triclinic K8Cu3O8 (P-1) | r²SCAN | calculated band-gap energy: 0.4 eV
Cs2CuNbSe4 (Fddd) | r²SCAN+rVV10 | calculated band-gap energy: 1.9 eV
triclinic ThI3Cl (P-1) | HSE06 | calculated band-gap energy: 3.2 eV
trigonal BaGaPbH (P3m1) | r²SCAN | calculated band-gap energy: 0.0 eV